Computed values

compound; symmetry; method; atomic volume [A^3/atom]
K2Ag2SiGeO6; C2; DFT (PBEsol); 14.7